DFT results

According to HSE06 hybrid DFT, As on the Hf site in zircon-type HfSiO₄ (remark: the host's gap may be too narrow; this method missed its lab check) has a trap level E_t − E_v (-2/-1) of 6.23 eV, a trap depth E_c − E_t (-2/-1) of 0.98 eV, a trap level E_t − E_v (-3/-2) of 6.52 eV and a trap depth E_c − E_t (-3/-2) of 0.70 eV.
According to DD-RSH-CAM + a hydrogenic model with r2SCAN's band mass, a substitutional Bi dopant in diamond-cubic Ge (remark: an unsure finite-size correction; spin-orbit coupling matters here, and is left out; too shallow, from the light mass at Γ; this method missed its lab check) has a trap level E_t − E_v (0/+1) of 0.71 eV and a trap depth E_c − E_t (0/+1) of 0.00 eV. In experiments on Ge (Fd-3m), the defect level below the conduction band is 12.68 meV (for Bi, donor). In experiments on Ge (diamond, Fd-3m), the defect level below the conduction band is 0.013 eV (for Bi, shallow donor).
At the HSE06 hybrid DFT level, Au on the In site in ZB InP (remark: spin-orbit coupling matters here, and is left out; may be too deep; less sure for a partly filled d or f shell) shows a trap level E_t − E_v (-1/0) of 0.46 eV, a trap depth E_c − E_t (-1/0) of 0.95 eV, a trap level E_t − E_v (-2/-1) of 0.88 eV and a trap depth E_c − E_t (-2/-1) of 0.54 eV.
At the HSE06 hybrid DFT level, an interstitial Ir atom in α-Al₂O₃ (#167) (net spin 0 μB at charge +3 and 1 μB at charge +2, in a metastable form at charge +3) (remark: the same atoms are lower as another defect) shows a trap level E_t − E_v (+2/+3) of 4.15 eV and a trap depth E_c − E_t (+2/+3) of 3.96 eV.
According to HSE06 hybrid DFT, Si on the F site in fluorite CaF₂ (remark: the host's gap may be too narrow) has a trap level E_t − E_v (+2/+3) of 5.44 eV, a trap depth E_c − E_t (+2/+3) of 4.01 eV, a trap level E_t − E_v (+1/+2) of 5.82 eV, a trap depth E_c − E_t (+1/+2) of 3.62 eV, a trap level E_t − E_v (-2/-1) of 7.85 eV and a trap depth E_c − E_t (-2/-1) of 1.60 eV.
At the DD-r2SCAN level, an interstitial Hf atom in c-Si (net spin 3 μB at charge +1 and 2 μB at charge 0) (remark: the spin is unsure) shows a trap level E_t − E_v (0/+1) of 0.85 eV and a trap depth E_c − E_t (0/+1) of 0.30 eV. When Si (Fd-3m) is measured, the defect level below the conduction band is 0.4 eV (single crystal, for Hf, donor, interstitial, DLTS).
At the HSE06 hybrid DFT level, the vacancy–N complex (V_{C}–N_{C}) in 4H-SiC (#186) (in its lowest form at each charge) (remark: its two charges lie on unlike sites or axes; not checked against measurements) shows a trap level E_t − E_v (0/+1) of 1.82 eV, a pressure coefficient of ε(+1/0) − E_V of 13 meV/GPa and a rate of change with pressure of E_C − E_T for the (+1/0) level of -11 meV/GPa.
According to HSE06 hybrid DFT, Ga on the Si site in beta-Si₃N₄ (remark: the host's gap may be too narrow; not checked against measurements) has a trap level E_t − E_v (-1/0) of 0.65 eV and a trap depth E_c − E_t (-1/0) of 5.12 eV.
According to DD-RSH-CAM, an interstitial Si atom in B3 AlP (remark: a lower state may be missing; the guest may have taken a host atom's site; this method missed its lab check) has a trap level E_t − E_v (+2/+4) of 0.70 eV and a trap depth E_c − E_t (+2/+4) of 1.79 eV.
According to rev-vdW-DF2, carbon adatom on a free-standing trigonal-prismatic (2H) WS₂ monolayer (remark: the same atoms are lower as another defect; such values missed their lab check) has a trap level E_t − E_v (+1/+2) of -0.67 eV, a trap depth E_c − E_t (+1/+2) of 2.54 eV, a (+2/+1) charge transition level relative to the vacuum level of -6.60 eV, a trap level E_t − E_v (0/+1) of 0.91 eV, a trap depth E_c − E_t (0/+1) of 0.96 eV and a (+1/0) charge transition level relative to the vacuum level of -5.02 eV.
At the r2SCAN with HSE06 band edges level, Li on the Zr site in t-ZrO₂ (remark: the host's gap may be too narrow; the carriers probably lie mostly on the host's atoms) shows a trap level E_t − E_v (-1/+2) of 1.26 eV, a trap depth E_c − E_t (-1/+2) of 4.45 eV, a trap level E_t − E_v (-3/-1) of 1.69 eV and a trap depth E_c − E_t (-3/-1) of 4.02 eV.
At the r2SCAN meta-GGA level, interstitial Rh in monoclinic HfO2 (P21/c) (net spin 1 μB at charge +4 and 0 μB at charge +3) (remark: an unsure charge correction; one charge would lose its carrier to a band; the host itself traps this carrier about as well; this method missed its lab check) shows a trap level E_t − E_v (+3/+4) of -0.20 eV and a trap depth E_c − E_t (+3/+4) of 4.79 eV.